DFT results

Within r²SCAN, the Au_Fe defect in Co2FeGa (Fm-3m, No. 225) (1 in every 8 substituted) (remark: doubtful: it includes the strain energy of another functional's geometry) is found to have a ΔE_sub of 1.80 eV.
Within r2SCAN+D3(BJ), the As_Se defect (site 3 of 4) in TaSe2 (tantalum diselenide) (P-6m2, No. 187) (1 in every 24 substituted) is found to have a ΔE_sub of 1.64 eV.